| formula | space group | case | functional | remark | result |
|---|---|---|---|---|---|
| HfTiTaN₃ | P3̄m1 | -0.75% biaxial strain in the (0001) plane | CHGNet 0.3.0 (machine-learned potential) | - | energy relative to the unstrained cell 0.725 meV/atom; mean in-plane stress, positive in tension -1.515 GPa |
| CoAl | P213 | +4.5% biaxial strain in the (111) plane | GGA-PBEsol | doubtful | energy relative to the unstrained cell 40.77 meV/atom |
| ZrO₂ | P4₂/nmc | -1.5% biaxial strain in the (001) plane, other dimensions held | GGA-PBEsol | - | energy relative to the unstrained cell 10.20 meV/atom; mean in-plane stress, positive in tension -9.574 GPa |
| NiSi2 | Fm-3m | -2.4% biaxial strain in the (110) plane, other dimensions held | PET-OMAD-S (machine-learned potential) | - | energy relative to the unstrained cell 17.74 meV/atom; mean in-plane stress, positive in tension -9.455 GPa |
| V₂HfTa₂C₅ | Immm | -1.6% biaxial strain in the (010) plane | r²SCAN | - | energy relative to the unstrained cell 12.99 meV/atom; mean in-plane stress, positive in tension -12.88 GPa |
| Sb2MnFeO6 | R3 | +3% uniaxial strain along [0001], other dimensions held | SevenNet-l3i5 (machine-learned potential) | - | energy relative to the unstrained cell 2.778 meV/atom; uniaxial stress, positive in tension 2.204 GPa |
| Ga8N5P3 | P3m1 | +1.5% biaxial strain in the (0001) plane | PET-OMAD-S+D3(BJ) (machine-learned potential) | - | energy relative to the unstrained cell 4.707 meV/atom; mean in-plane stress, positive in tension 3.516 GPa |
| B₇N₄P₃ | R3m | -1.5% biaxial strain in the (0001) plane | PET-MAD-S 1.6 (machine-learned potential) | - | energy relative to the unstrained cell 5.895 meV/atom; mean in-plane stress, positive in tension -7.840 GPa |